Computed values

Calculations on Ga4PNSb2 in I-4 with LDA yield an effective mass of electrons of 0.05 m_0. With rev-vdW-DF2, we obtain for WMoSe2Te2 in P-6m2 (+1% biaxial strain in the (0001) plane, other dimensions held) an effective mass of electrons of 0.46 m_0.